| Formula | Space group | Case | Method | Computed smallest direct gap [eV] |
|---|---|---|---|---|
| rhombohedral MgCd2ZnTe4 | R3m | biaxially strained by -0.75% in the (0001) plane | DFT-HSE06 | 1.749 |
| VS2H | R3m | +3% uniaxial strain along [1-100] | B1WC | 2.989 |